- LaH3 [Fm-3m]: r2SCAN shifted to the HSE06 gap direct optical absorption coefficient α at λ = 589 nm 12 per μm, photovoltaic efficiency limit of a 0.5 μm film from direct optical transitions 2.6 %
- Tl4ZrS4 [P-1]: r2SCAN+rVV10 conduction-band effective mass 0.85 m₀
- scandium zirconium antimonide ScZr2Sb2 [P4/mbm, no. 127]: DFT-r2SCAN enthalpy of formation -0.81 eV atom⁻¹
- ScNiAl4 intermetallic [Cmcm, no. 63]: DFT-r2SCAN real part of the dielectric constant at a wavelength of 633 nm 0.40, ε″(633 nm) 28
- strontium calcium titanium nitride SrCaTi2N4 [P4mm, no. 99]: DFT-r2SCAN Ti–N nearest-neighbor distance 1.82 Å, Ca–N nearest-neighbor distance 2.44 Å, Sr–N nearest-neighbor distance 2.52 Å
- Sr3Cu2Al9 intermetallic [Immm, no. 71]: DFT-r2SCAN real part of the dielectric constant at a wavelength of 633 nm -4.3, ε″(633 nm) 24
- La2ZnAl2 intermetallic [C2/m, no. 12]: DFT-r2SCAN rigidity modulus 30.3 GPa, tensile modulus 76.3 GPa, Poisson ratio (ν) 0.26, density ρ 5.15 g/cm3, incompressibility K 52.3 GPa, universal anisotropy factor AU 0.95
- MgPd4Ag [Cmmm]: DFT-r2SCAN EFG Vzz (Mg) -0.41 ×10²¹ V/m², electric field gradient asymmetry η at the magnesium nucleus 0.26, abs(CQ) for Mg 1.95 MHz, highest Mg NQR frequency 0.577 MHz, EFG Vzz (Ag) -5.37 ×10²¹ V/m², electric field gradient asymmetry η at the silver nucleus 0.10
- RhPt3Al [Cmcm]: DFT-r2SCAN volume per atom 14.6 Å^3/atom
- Hf3NiRu2 [P4/mmm], 99Ru Mössbauer spectrum: DFT-r2SCAN Ru isomer shift relative to Ru metal -0.06 mm/s, eQV_zz(Ru) 0.06 mm/s, EFG Vzz (Ru) 0.81 ×10²¹ V/m², electric field gradient asymmetry η at the ruthenium nucleus 0.00
- RbAuBrCl2 [C2/m, no. 12]: DFT-r2SCAN band gap Eg neglecting spin-orbit coupling (r2SCAN) 0.66 eV
- Ti3PdZn2 intermetallic [Pmmm, no. 47]: DFT-r2SCAN mean Bader basin volume V_Bader of Ti 11.7 Å^3, mean Bader basin volume V_Bader of Pd 21.1 Å^3, mean Bader basin volume V_Bader of Zn 18.0 Å^3